CH₃OH(ads) → CH₃(ads) + OH(ads) on ethylbenzene-precovered Mo(321) (1.2 PhEt per nm²), 1.67 nm² cell, PhEt: ethylbenzene by RPBE//rev-vdW-DF2 (remark: any barrier to entering the layer is left out) => TS energy vs. gas-phase reactant 0.70 eV
elementary step NH₃* → NH₂* + H* on the Ru(0001) surface precovered by 1.9 Me-amd nm⁻², 1.59 nm² cell, Me-amd: N,N'-dimethylacetamidinate by rev-vdW-DF2 (remark: this method missed its lab check on clean surfaces' barriers; any barrier to entering the layer is left out) => TS energy vs. gas-phase reactant 0.29 eV